First-principles data

We ran DFT-r2SCAN on IrLaO5 in #2 and found that its electronic density of states at the Fermi level N(E_F) is 0.15 per eV per atom.
When CsYbInTe3 in Cmcm is calculated with r²SCAN+rVV10, the electronic density of states at the Fermi level N(E_F) is 0.56 per eV per atom.
We ran DFT-r2SCAN on Al2Ag9Ca3 in #71 and found that its electronic density of states at the Fermi level N(E_F) is 0.37 per eV per atom.
When Ir2V3Nb3 in #25 is calculated with DFT-r2SCAN, the electronic density of states at the Fermi level N(E_F) is 0.57 per eV per atom.
When AlIrFeMn in #216 is calculated with DFT-r2SCAN, the electronic density of states at the Fermi level N(E_F) is 0.43 per eV per atom.
When SnZnRh in #129 is calculated with DFT-r2SCAN, the electronic density of states at the Fermi level N(E_F) is 0.40 per eV per atom.
We ran DFT-r2SCAN on RhMgSb in #62 and found that its electronic density of states at the Fermi level N(E_F) is 0.54 per eV per atom.
We ran DFT-r2SCAN on YFe3Ge2 in C2/m and found that its electronic density of states at the Fermi level N(E_F) is 0.36 per eV per atom.